Calculated properties

Compound & System & Theory & Remark & Result \\
\hline
hydroxylated m-HfO$_{2}$($\bar{1}$11) slab with 2.3 singly coordinated and 2.3 bridge-bonded OH groups per nm² of surface & surface O atom (bonded to H and Hf, and to Hf of the adsorbate; donating an H bond to N; 0.1 Å above the adsorbate-free surface's top heavy atom) beside intact adsorbed Hf(NEt2)4, coverage 0.57 × 10¹⁴ cm⁻² & r2SCAN ΔSCF on r2SCAN+rVV10 geometries & its lab check passed, but had no case like this; at best metastable, as a reacted form is lower & binding energy E$_{b}$ of the oxygen 1s level with respect to the vacuum level of the surface without adsorbates (calibrated to one measured line) 535.74 eV; binding energy offset of the oxygen 1s photoemission peak from the substrate's own peak 0.54 eV; O 1s initial-state shift vs. the substrate line -0.06 eV; final-state relaxation term in BE(O 1s) − BE(substrate O 1s) 0.60 eV \\
a-SiO$_{2}$ with 2.1 OSiMe3/nm² and 2.1 OH/nm² & surface O atom (bonded to H and Si, and to Hf of the adsorbate; 3.3 Å below the adsorbate-free surface's top heavy atom; one of 2 alike) beside intact adsorbed HfF4, coverage 0.69 × 10¹⁴ cm⁻² & PBEsol ΔSCF on r2SCAN+rVV10 geometries & its lab check passed, but had no case like this; one small patch, and a learned potential made the glass; the surface is metastable, as it has a lower form & binding energy E$_{b}$ of the oxygen 1s level with respect to the vacuum level of the surface without adsorbates (calibrated to one measured line) 538.51 eV; binding energy offset of the oxygen 1s photoemission peak from the substrate's own peak 0.97 eV \\
hydroxylated anatase TiO2(001), with 4.7 terminal OH per nm² & surface O atom (bonded to Ti, and to Si of the adsorbate; accepting an H bond from O; 0.1 Å above the adsorbate-free surface's top heavy atom) beside the adsorbed product of the step O-H* + SiH3(NiPr2) → O-SiH3* + HNiPr2, coverage 0.78 per nm² & PBEsol ΔSCF on r2SCAN+rVV10 geometries & its lab check passed, but had no case like this; the real surface's full reconstruction is left out; the product may have lower forms & binding energy E$_{b}$ of the oxygen 1s level with respect to the vacuum level of the surface without adsorbates (calibrated to one measured line) 536.68 eV; binding energy offset of the oxygen 1s photoemission peak from the substrate's own peak 0.99 eV \\